Calculations on Mn3Co (space group Pm-3m, cubic) with r²SCAN (remark: doubtful: a missing or small moment may come from starting with too little spin, or none) yield a volumetric mass density of 9.053 g cm⁻³, an average nearest-neighbor distance ⟨dNN⟩ of 2.439 angstrom and an avg. NN distance at the Co site (12 neighbors) of 2.439 angstrom.